We ran DFT (r2SCAN) on I_Te in CuSbTe [P2_13] (sublattice concentration 1/8) and found that its D(E) averaged from about 0.4 eV below to about 0.4 eV above EF is 0.529 states/eV per atom.
We ran DFT-PBEsol on neutral V_Mo in Mo2TaW5 [I4/mmm] (32-site supercell) and found that its D(E) averaged from about 0.4 eV below to about 0.4 eV above EF is 0.509 states/eV per atom.
We ran hybrid DFT (HSE06) on neutral V_Ba in Ba2Co4La2O11 [Pmmm] (38-site supercell) and found that its D(E) averaged from about 0.4 eV below to about 0.4 eV above EF is 0.080 states/eV per atom, its spin polarization ratio near the Fermi energy is 90.58 %, its M_tot per cell is 18 μ_B and its largest atomic spin magnetic moment is 2.522 μ_B.
We ran DFT-PBEsol on Ga3La2PdPt4 [C222] and found that its D(E) averaged from about 0.4 eV below to about 0.4 eV above EF is 0.485 states/eV per atom.
We ran DFT (r2SCAN) on neutral V_Ge (5-fold site) in Au4Ge3Sr2Zn [P-4m2] (30-site supercell) and found that its D(E) averaged from about 0.4 eV below to about 0.4 eV above EF is 0.384 states/eV per atom.
When Pb_Ge in CGeMn3 [R-3m] (sublattice concentration 1/7) is calculated with DFT-PBEsol, the D(E) averaged from about 0.4 eV below to about 0.4 eV above EF is 0.766 states/eV per atom, the spin polarization ratio near the Fermi energy is -27.59 %, the M_tot per cell is 20.1 μ_B and the largest atomic spin magnetic moment is 0.947 μ_B.
We ran DFT (r2SCAN) on BFe2SiY [I4mm] and found that its D(E) averaged from about 0.4 eV below to about 0.4 eV above EF is 0.493 states/eV per atom, its spin polarization ratio near the Fermi energy is 15.95 % and its largest atomic spin magnetic moment is 2.168 μ_B.
We ran DFT-PBEsol on Zn_Ag (site 1 of 3) in Ag9Mg2Sr [C2/m] (sublattice concentration 1/27) and found that its D(E) averaged from about 0.4 eV below to about 0.4 eV above EF is 0.342 states/eV per atom.
We ran DFT (r2SCAN) on P substituting for O in Cu6MoO8 [Pm-3] (1 in 16) (remark: doubtful: the cells may be in different spin or electronic states, so their differences needn't come from the stated change) and found that its D(E) averaged from about 0.4 eV below to about 0.4 eV above EF is 0.376 states/eV per atom, its spin polarization ratio near the Fermi energy is -14.98 % and its M_tot per cell is 2.948 μ_B.
We ran hybrid DFT (HSE06) on neutral V_La in LaScSn6 [P4/mmm] (32-site supercell) and found that its D(E) averaged from about 0.4 eV below to about 0.4 eV above EF is 0.434 states/eV per atom.
When neutral Vac_V in F4LiV [Cmmm] (24-site supercell) is calculated with DFT-PBEsol, the D(E) averaged from about 0.4 eV below to about 0.4 eV above EF is 0.493 states/eV per atom, the spin polarization ratio near the Fermi energy is 80.03 %, the M_tot per cell is 3 μ_B and the largest atomic spin magnetic moment is 1.052 μ_B.
When La2Fe2In [P4/mbm] is calculated with DFT-PBEsol, the D(E) averaged from about 0.4 eV below to about 0.4 eV above EF is 1.028 states/eV per atom, the spin polarization ratio near the Fermi energy is -28.49 % and the largest atomic spin magnetic moment is 1.808 μ_B.
When a neutral Si vacancy (site 4 of 5) in SnSi5C2Ge4 [P1] (24-atom cell) is calculated with BEEF-vdW, the D(E) averaged from about 0.4 eV below to about 0.4 eV above EF is 0.148 states/eV per atom.
When Sc_Y in tetragonal yttrium disilicide (sublattice concentration 1/10) is calculated with N12, the D(E) averaged from about 0.4 eV below to about 0.4 eV above EF is 0.438 states/eV per atom.
When kagome metal potassium vanadium antimonide is calculated with mBEEF, the D(E) averaged from about 0.4 eV below to about 0.4 eV above EF is 0.576 states/eV per atom.
We ran TASK on neutral Cu_Ni (next to 4 Co and 8 Ni) in CoCuNi6 [P4/mmm] (32-site supercell) and found that its D(E) averaged from about 0.4 eV below to about 0.4 eV above EF is 1.018 states/eV per atom, its spin polarization ratio near the Fermi energy is -74.54 %, its M_tot per cell is 23.37 μ_B and its largest atomic spin magnetic moment is 2.098 μ_B.
We ran DFT-PBEsol on Ga4La3Pd4 [Immm] and found that its D(E) averaged from about 0.4 eV below to about 0.4 eV above EF is 0.750 states/eV per atom, its GH is 21.43 GPa, its E_VRH is 59.56 GPa, its Poisson's ratio (Voigt–Reuss–Hill average) is 0.390, its vL (polycrystal) is 3.813 km/s and its polycrystalline transverse sound velocity is 1.621 km/s.
When a neutral As vacancy (site 1 of 2) in GaAl2N2As [P1] (24-atom cell) is calculated with SCAN, the D(E) averaged from about 0.4 eV below to about 0.4 eV above EF is 0.118 states/eV per atom.
We ran DFT (r2SCAN) on Cd_Pd in Al4Ir3La2Pd [P-4m2] (sublattice concentration 1/4) and found that its D(E) averaged from about 0.4 eV below to about 0.4 eV above EF is 0.639 states/eV per atom.
When ordered Sc6IrTe1.5Se0.5 [P-6] is calculated with DFT-PBEsol, the D(E) averaged from about 0.4 eV below to about 0.4 eV above EF is 1.030 states/eV per atom and the enthalpy of mixing ΔH_mix from the P-62m end members Sc6IrTe2 and Sc6IrSe2 is 5.980 meV/atom.
When Hf substituting for Zr in ZrCuGe [Pnma] (1 in 8) is calculated with hybrid DFT (HSE06), the D(E) averaged from about 0.4 eV below to about 0.4 eV above EF is 0.323 states/eV per atom.
When Cu_Mg in Mg2Pt3Si [R-3m] (sublattice concentration 1/8) is calculated with LAK, the D(E) averaged from about 0.4 eV below to about 0.4 eV above EF is 0.235 states/eV per atom.
When neutral V_Co (next to 8 Co and 4 Pd) in Co3Pd [P4/mmm] (32-site supercell) is calculated with DFT-PBEsol, the D(E) averaged from about 0.4 eV below to about 0.4 eV above EF is 1.099 states/eV per atom, the spin polarization ratio near the Fermi energy is -64.45 %, the M_tot per cell is 41.83 μ_B and the largest atomic spin magnetic moment is 1.840 μ_B.
We ran optPBE-vdW on LaScRhSi2 [I-4m2] and found that its D(E) averaged from about 0.4 eV below to about 0.4 eV above EF is 0.452 states/eV per atom.
We ran vdW-DF3-opt1 on neutral vanadium on the Ir site (next to 11 Ir and 1 V) in Ir8V [I4/mmm] (27-site supercell) and found that its D(E) averaged from about 0.4 eV below to about 0.4 eV above EF is 0.926 states/eV per atom.
When Hg substituting for Au in Sr2Pt3AuSi4 [P-4m2] (1 in 4) is calculated with hybrid DFT (HSE06), the D(E) averaged from about 0.4 eV below to about 0.4 eV above EF is 0.329 states/eV per atom.
We ran TASK on Al_Nb in CuAu-type IrNb (dopant: Al, 6.25%) and found that its D(E) averaged from about 0.4 eV below to about 0.4 eV above EF is 0.720 states/eV per atom.
We ran DFT (r2SCAN) on MoPd12Au3 [P4/mmm] and found that its D(E) averaged from about 0.4 eV below to about 0.4 eV above EF is 1.015 states/eV per atom.
We ran DFT-PBEsol on neutral V_Bi (12-fold site) in Au3Bi5Sb [P31m] (27-site supercell) and found that its D(E) averaged from about 0.4 eV below to about 0.4 eV above EF is 0.490 states/eV per atom.
We ran DFT-PBEsol on Hf_Zr in Al3FeZr2 [R-3m] (sublattice concentration 1/8) and found that its D(E) averaged from about 0.4 eV below to about 0.4 eV above EF is 0.938 states/eV per atom, its spin polarization ratio near the Fermi energy is -8.30 %, its M_tot per cell is 6.066 μ_B and its largest atomic spin magnetic moment is 1.767 μ_B.
When Nb_Ti in Mn4MoTi [F-43m] (sublattice concentration 1/4) is calculated with DFT (LDA), the D(E) averaged from about 0.4 eV below to about 0.4 eV above EF is 1.456 states/eV per atom.
When OZr4 [Pm-3m] is calculated with DFT-PBEsol, the D(E) averaged from about 0.4 eV below to about 0.4 eV above EF is 0.829 states/eV per atom.